Simulation summary

amorphous InGaZnO4 of low density (5.24 g/cm³), Ga atom (bonded to 4 O at 1.83 to 1.92 Å), defect-free, quenched sample 7 | LAK on r²SCAN geometries (remark: such values missed their lab check; a learned potential made the glass) | ⁷¹Ga quadrupolar coupling constant C_Q 20.2 MHz